DFT results

| Crystal | Space group | Functional | Magnetic moment per atom [μ_B/atom] |
|---|---|---|---|
| Th2RhAuPb2 | P63mc | r²SCAN | 0.00 |
| langbeinite-type K₂Mn₂(SO₄)₃ | - | r2SCAN+U+rVV10 | 0.00 |
| orthorhombic AgMn₂FeSe₄ | Pmn2₁ | r²SCAN | 0.62 |
| tetragonal KRe₂P₂ | I4/mmm | r²SCAN | 0.00 |
| SrMgSbH | P3m1 | HSE | 0.00 |
| triclinic K₂FeBr₄ | P1̄ | r2SCAN+U+rVV10 | 0.00 |
| triclinic RuMo₂Se₄ | P1̄ | GGA-PBEsol | 0.00 |
| monoclinic ScCr₂Te₄ | C2/m | GGA-PBE | 0.99 |
| tetragonal LiBaBi | P4/nmm | r²SCAN | 0.00 |
| orthorhombic CaLa₂MgAl₂ | Amm2 | r²SCAN | 0.07 |
| CsPaI6 | I41 | GGA-PBE | 0.00 |
| trigonal Ca(BH₄)₂ (calcium borohydride) | P3₁21 | HSE | 0.00 |